Calculated properties

1. parallel bilayer of SnS2 on HfS2 midway between AbC AbC and AbC BcA stacking, sites labeled bottom to top, uppercase for anions and lowercase for cations, strained to the same lattice parameter: optB86b-vdW (remark: not checked against measurements; sensitive to the choice of valence shells) energy relative to AbC AbC stacking 21.50 meV per unit cell, interlayer spacing between the facing atomic planes 3.103 Å
2. a parallel bilayer of HfSe2 on ZrSe2 with its upper layer shifted 5/6 of the cell's long diagonal from AbC CaB stacking, sites lettered from the bottom, anions in capitals, strained to a common lattice, AbC AbC is at 1/3: r²SCAN+rVV10 (remark: not checked against measurements) energy relative to AbC AbC stacking 58.04 meV per unit cell, interlayer spacing between the facing atomic planes 3.495 Å, electrostatic potential step (vacuum above minus below) 31.8 mV
3. AbC BcA stacking configuration of the parallel SnS2-on-ZrS2 bilayer, sites labeled bottom to top, uppercase for anions and lowercase for cations, strained to the same lattice parameter: optB86b-vdW (remark: not checked against measurements; sensitive to the choice of valence shells) energy relative to AbC AbC stacking 18.27 meV per unit cell, interlayer spacing between the facing atomic planes 3.035 Å
4. a parallel bilayer of HfSe2 with its upper layer shifted 5/6 of the cell's long diagonal from AbC CaB stacking, sites lettered from the bottom, anions in capitals, AbC AbC is at 1/3: r²SCAN+rVV10 (remark: not checked against measurements) energy relative to AbC AbC stacking 56.37 meV per unit cell, interlayer spacing between the facing atomic planes 3.516 Å
5. parallel bilayer of PtSe2 on SnS2 in AbC CaB stacking, sites labeled bottom to top, uppercase for anions and lowercase for cations, strained to the same lattice parameter: optB86b-vdW (remark: not checked against measurements; sensitive to the choice of valence shells) energy relative to AbC AbC stacking 98.59 meV per unit cell, interlayer spacing between the facing atomic planes 3.702 Å
6. parallel bilayer of PtS2 on HfS2 with its upper layer shifted 7/12 of the cell's long diagonal from AbC CaB stacking, sites lettered from the bottom, anions in capitals, strained to a common lattice, AbC AbC is at 1/3: r²SCAN+rVV10 (remark: not checked against measurements) energy relative to AbC AbC stacking 24.81 meV per unit cell, interlayer spacing between the facing atomic planes 3.129 Å, electrostatic potential step (vacuum above minus below) -24.9 mV
7. parallel bilayer of SnSe2 midway between AbC AbC and AbC BcA stacking, site order: bottom to top, uppercase = anion: optB86b-vdW (remark: not checked against measurements; sensitive to the choice of valence shells) energy relative to AbC AbC stacking 35.79 meV per unit cell, interlayer spacing between the facing atomic planes 3.132 Å
8. AbC BcA-stacked parallel PtSe2 bilayer, site order: bottom to top, uppercase = anion: optB86b-vdW (remark: not checked against measurements; sensitive to the choice of valence shells) energy relative to AbC AbC stacking 52.01 meV per unit cell, interlayer spacing between the facing atomic planes 3.056 Å
9. AbC BcA stacking configuration of the parallel HfS2-on-ZrS2 bilayer, sites labeled bottom to top, uppercase for anions and lowercase for cations, strained to the same lattice parameter: r²SCAN+rVV10 (remark: not checked against measurements) energy relative to AbC AbC stacking 20.97 meV per unit cell, interlayer spacing between the facing atomic planes 3.147 Å, electrostatic potential step (vacuum above minus below) 11.6 mV, interlayer shear mode of rigid layers 11.9 cm-1, interlayer breathing mode of rigid layers 33.8 cm-1, electron transfer from the lower layer to the upper -0.32 ×10¹² cm⁻²
10. parallel bilayer of PtSe2 on HfS2 with its upper layer shifted 5/6 of the cell's long diagonal from AbC CaB stacking, sites lettered from the bottom, anions in capitals, strained to a common lattice, AbC AbC is at 1/3: r²SCAN+rVV10 (remark: not checked against measurements) energy relative to AbC AbC stacking 51.15 meV per unit cell, interlayer spacing between the facing atomic planes 3.462 Å, electrostatic potential step (vacuum above minus below) 50.3 mV
11. parallel bilayer of SnSe2 on ZrSe2 with its upper layer shifted 1/6 of the cell's long diagonal from AbC CaB stacking, sites lettered from the bottom, anions in capitals, strained to a common lattice, AbC AbC is at 1/3: r²SCAN+rVV10 (remark: not checked against measurements) energy relative to AbC AbC stacking 53.03 meV per unit cell, interlayer spacing between the facing atomic planes 3.479 Å, electrostatic potential step (vacuum above minus below) 70.9 mV
12. a parallel bilayer of HfS2 in AbC BcA stacking, sites lettered from the bottom, anions in capitals: r²SCAN+rVV10 (remark: not checked against measurements) energy relative to AbC AbC stacking 19.83 meV per unit cell
13. parallel bilayer of PtS2 in AbC CaB stacking, site order: bottom to top, uppercase = anion: DFT-LDA (remark: not checked against measurements) energy relative to AbC AbC stacking 168.54 meV per unit cell, interlayer spacing between the facing atomic planes 3.595 Å
14. parallel bilayer of PtSe2 on ZrS2 midway between AbC AbC and AbC BcA stacking, sites labeled bottom to top, uppercase for anions and lowercase for cations, strained to the same lattice parameter: r²SCAN+rVV10 (remark: not checked against measurements) energy relative to AbC AbC stacking 24.25 meV per unit cell, interlayer spacing between the facing atomic planes 3.179 Å, electrostatic potential step (vacuum above minus below) 57.1 mV
15. a parallel bilayer of ZrSe2 midway between AbC AbC and AbC BcA stacking, sites lettered from the bottom, anions in capitals: HSE06-D3(BJ) on r²SCAN+rVV10 geometries (remark: not checked against measurements; sensitive to the layer spacing, which this method didn't relax) energy relative to AbC AbC stacking 47.70 meV per unit cell